We ran r²SCAN+rVV10 on H₂Hg₂NbS₄Ta in P6̄m2 and found that its compression modulus is 47 GPa.

We ran r²SCAN on Hg<sub>3</sub>V<sub>2</sub>O<sub>6</sub> in P2<sub>1</sub>/c and found that its compression modulus is 32 GPa.

When CuVO<sub>2</sub> in C2/m is calculated with r²SCAN+U, the compression modulus is 160 GPa.

We ran r²SCAN on Ba<sub>2</sub>Ta<sub>5</sub>Nb<sub>9</sub>WO<sub>32</sub> in P1 and found that its compression modulus is 140 GPa.

When SrLaMoTcO6 in Pc is calculated with r²SCAN+U, the compression modulus is 179 GPa.

When Ni2BeSi in Fm-3m is calculated with GGA-PBEsol, the compression modulus is 216 GPa.

When Na<sub>4</sub>Li(CN<sub>2</sub>)<sub>2</sub>(N<sub>3</sub>) in I4/mmm is calculated with r²SCAN, the compression modulus is 49 GPa.

We ran r²SCAN on LiBTe<sub>2</sub> in I-42d and found that its compression modulus is 43 GPa.

We ran r²SCAN on Ta<sub>4</sub>N<sub>5</sub> in I4/m and found that its compression modulus is 313 GPa.

We ran r²SCAN on V<sub>2</sub>BN in Cmcm and found that its compression modulus is 267 GPa.

When MgMn4Be10As10 in C2/m is calculated with r²SCAN, the compression modulus is 84 GPa.

We ran r²SCAN on TaVN in P4/nmm and found that its compression modulus is 298 GPa.

We ran r²SCAN on Ca<sub>6</sub>Pd<sub>3</sub>PtO<sub>12</sub> in P-1 and found that its compression modulus is 115 GPa.

We ran r²SCAN+U on CdI2-type nickel dioxide and found that its compression modulus is 64 GPa.

We ran r²SCAN on B₆MgTiZr in P6mm and found that its compression modulus is 205 GPa.

When CaV<sub>2</sub>O<sub>4</sub> in P-1 is calculated with r²SCAN+U, the compression modulus is 122 GPa.

When lanthanum oxytelluride (La<sub>2</sub>O<sub>2</sub>Te) in I4/mmm is calculated with r²SCAN, the compression modulus is 72 GPa.

When MgGeP2 in I-42d is calculated with r²SCAN, the compression modulus is 71 GPa.

When erbium(III) chloride (ErCl<sub>3</sub>) in C2/m is calculated with r²SCAN, the compression modulus is 14 GPa.

We ran r²SCAN on Cd<sub>2</sub>AsP in P2<sub>1</sub>2<sub>1</sub>2<sub>1</sub> and found that its compression modulus is 63 GPa.

We ran r²SCAN+U on Hg3MoO6 in Ia-3 and found that its compression modulus is 33 GPa.

When Ca<sub>2</sub>BiMnTe<sub>4</sub> in Imma is calculated with r²SCAN, the compression modulus is 46 GPa.

We ran r²SCAN on Cs<sub>3</sub>GaS<sub>3</sub> in C2/m and found that its compression modulus is 18 GPa.

When V<sub>3</sub>NiB<sub>5</sub> in Cmcm is calculated with r²SCAN, the compression modulus is 288 GPa.

We ran GGA-PBEsol on CaYNi<sub>2</sub>H<sub>6</sub> in Fm-3m and found that its compression modulus is 117 GPa.

We ran r²SCAN on LiSrBi in Pnma and found that its compression modulus is 32 GPa.

We ran r²SCAN on BeAl<sub>2</sub>SiO<sub>6</sub> in Pnma and found that its compression modulus is 252 GPa.

We ran r²SCAN+rVV10 on Bi<sub>6</sub>CdTe<sub>4</sub> in R-3m and found that its compression modulus is 36 GPa.

When MgSn<sub>2</sub>Sb<sub>3</sub> in Immm is calculated with r²SCAN, the compression modulus is 54 GPa.

When K2Cu3S2Br in R-3m is calculated with r²SCAN+rVV10, the compression modulus is 19 GPa.

We ran r²SCAN+rVV10 on MgAl(BO<sub>3</sub>)(CO<sub>3</sub>) in P2/c and found that its compression modulus is 168 GPa.

When Pd<sub>3</sub>Zn<sub>4</sub> in Immm is calculated with r²SCAN, the compression modulus is 150 GPa.